{"formula": "non-crystalline Si0.487C0.513:H (22 at.% H, mass density 1.914 g cm⁻³)", "xc": "r2SCAN with HSE06's shift", "remark": "a learned potential made the glass; this method failed a lab check: refractive index", "refractive index at 633 nm": 2.238}
{"formula": "non-crystalline zinc indium silicon tin oxide (Zn0.41In0.29Si0.23Sn0.07O1.445)", "xc": "r2SCAN with HSE06's shift", "remark": "a learned potential made the glass", "refractive index at 633 nm": 1.902}